DFT results

Calculations on Ba4AgGaS6 (P21/c) with r²SCAN+rVV10 yield a distance to the next valence band of 0.00 eV.
Calculations on Ba4PCl5 (Immm) with r²SCAN+rVV10 yield a distance to the next valence band of 0.13 eV.
With r2SCAN meta-GGA, we obtain for KAlAs2O7 (P-1) a distance to the next valence band of 0.12 eV.
Calculations on BaGeN2 (Cmce) with r2SCAN meta-GGA yield a distance to the next valence band of 0.09 eV.